Ca4GeSeS4 in C2/m | HSE06 | calculated band gap: 0.9 eV
KO2Sc in I-42d, No. 122 | HSE06 | net moment: 0.0 μB per atom
Co2CuHf3InSb2(011) surface in Imm2, No. 44, spin-restricted | r2SCAN (remark: may be polar) | surface energy: 1.9 J/m²
ClFeMoO4 in P4/nmm, No. 129 | r2SCAN+U+rVV10 | largest atomic moment: 3.93 μB | magnetisation: 0.00 T | lead of parallel spins over the best other order: -38 meV per magnetic atom
SnTa4O11 in P6322 | r2SCAN | net moment: 0.0 μB per atom
AgNa3S2Se6Y4 in R-3m, No. 166, V_Se | the study of a defect (r2SCAN, against HSE06's band edges) | defect's formation energy in mid-gap, under the growth that favours it: 3.02 eV
C2N3Y2Zr3 in I4/mmm, No. 139 | r2SCAN | volume: 13 Å³ per atom
cupric telluride in F-43m, No. 216 | r2SCAN | shear modulus: 8 GPa | Young's modulus: 23 GPa
MgCd2MnTe4 in I-4 | r2SCAN | density: 4.98 g/cm³ | energy above competing phases: 10 meV/atom | cohesive energy: 2.71 eV/atom
BiPb(010) surface in Cmcm, No. 63 | optB86b-vdW | work function: 4.3 eV
Mg2SnO4 in Pbam | G0W0 from r2SCAN (with r2SCAN's spin-orbit coupling added) | calculated least direct gap by G0W0 with spin-orbit coupling: 5.81 eV | calculated excess of the least direct gap over the band gap by G0W0 with spin-orbit coupling: 0.10 eV
Ba2O2TeZn(001) surface in P4/mbm, No. 127 | r2SCAN (remark: may be polar) | surface energy: 1.4 J/m²